Calculated properties

Calculations on NbCuAl [Imma] with LDA (remark: doubtful: it includes the strain energy of another functional's geometry) yield a formation energy of -0.31 eV/atom.